Simulation summary

Sb diffusion via the Si²⁺-O-Si⁴⁺ pathway (across 26, ∠Si-O-Si = 159°) at the rough SiO<sub>2</sub>/Si(001) interface
functional: PET-MAD (a learned potential)
defect formation energy E<sub>form</sub>, taking the atom in crystalline silicon as the reference: 3.09 eV
diffusion barrier: 0.877 eV

Ge moving along the O-Si⁴⁺-O linkage at the boundary of SiO<sub>2</sub> with (110)-oriented silicon (structure D, around site 8, 127° and 136° Si-O-Si bridges)
functional: HSE06 (CP2K, on relaxed structures)
defect formation energy E<sub>form</sub>, taking the atom in crystalline silicon as the reference: 4.22 eV
diffusion barrier: 0.0652 eV

Si hopping along Si³⁺-C(for Si³⁺)-O at a Si(001)/SiO2 interface, model B (entry 50: Si-Si 2.26 Å, Si-O-Si 151°) at +1.0% strain
functional: PET-MAD (a learned potential)
defect formation energy E<sub>form</sub>, taking the atom in crystalline silicon as the reference: 0.0281 eV
ΔE of the hop: 0.638 eV

Si⁰–Si¹⁺–O diffusion step of silicon at the interface of SiO<sub>2</sub> with (110)-oriented silicon (structural model C, entry 47, 2.35 Å Si–Si separation, 141° Si–O–Si angle) subjected to a strain of +3.2%
functional: r2SCAN (VASP, relaxed)
defect formation energy E<sub>form</sub>, taking the atom in crystalline silicon as the reference: 4.08 eV
ΔE of the hop: -1.65 eV

Ge migration along O-Sn-O with Sn substituting for Si⁴⁺ at a rough Si(001)/SiO<sub>2</sub> interface (around site 12, Si-O-Si angles 132° and 131°)
functional: PET-MAD (a learned potential)
defect formation energy E<sub>form</sub>, taking the atom in crystalline silicon as the reference: 0.833 eV
ΔE of the hop: 1.05 eV

O–Si(IV)–O migration pathway of phosphorus at the interface between Si(110) and SiO<sub>2</sub> (structure C, around site no. 17, Si–O–Si bridges of 136° and 135°)
functional: PET-MAD (a learned potential)
defect formation energy E<sub>form</sub>, taking the atom in crystalline silicon as the reference: 5.32 eV
ΔE of the hop: -2.23 eV

Te migration along the O-Si⁴⁺-O path in amorphous SiO<sub>2</sub> (model C, around site 38, Si-O-Si angles 127° and 138°)
functional: PET-MAD (a learned potential)
defect formation energy E<sub>form</sub>, taking the atom in crystalline silicon as the reference: 2.47 eV
ΔE of the hop: -1.71 eV

S diffusion step along Si³⁺-O-Si⁴⁺ linkage no. 12 (θ(Si-O-Si) = 136°) at the model C (110) Si/SiO<sub>2</sub> interface
functional: HSE06
defect formation energy E<sub>form</sub>, taking the atom in crystalline silicon as the reference: 2.88 eV
ΔE of the hop: -0.109 eV
diffusion barrier: 0.875 eV

Se migration along Si²⁺-O-Si⁴⁺ at the Si(001)/SiO<sub>2</sub> interface (model A, across site 29, Si-O-Si angle 171°)
functional: PET-MAD (a learned potential)
defect formation energy E<sub>form</sub>, taking the atom in crystalline silicon as the reference: 2.38 eV
diffusion barrier: 0.369 eV

interfacial Si migration in Si(001)/SiO<sub>2</sub> (model A, entry 1, route Si(0)-Ge-O, Ge-substituted Si(+3) site, Si-Si = 2.39 Å, Si-O-Si = 118 deg)
functional: HSE06 (CP2K, on a learned potential's structure)
defect formation energy E<sub>form</sub>, taking the atom in crystalline silicon as the reference: 3.71 eV
ΔE of the hop: -0.700 eV

P hopping along Si³⁺-O-Ge(for Si⁴⁺) at a rough Si(001)/SiO2 interface (across 28: Si-O-Si 163°)
functional: HSE06 (VASP, on a learned potential's structure)
defect formation energy E<sub>form</sub>, taking the atom in crystalline silicon as the reference: 3.85 eV
ΔE of the hop: -0.848 eV

C migration along S–Si⁴⁺–O (S substituting for O) at the Si(001)/SiO<sub>2</sub> interface under -3.0% strain (model B, around site 11, Si–O–Si angles 138° and 134°)
functional: PET-MAD (a learned potential)
defect formation energy E<sub>form</sub>, taking the atom in crystalline silicon as the reference: 3.92 eV
ΔE of the hop: -0.861 eV